Computed values

triclinic CaPb3Ga4O10 [No. 1] by WC (remark: doubtful: it includes the strain energy of another functional's geometry) => E_mix (ref. Ca2Ga2O5 and Pb2Ga2O5, both Ima2) 3.734 meV/atom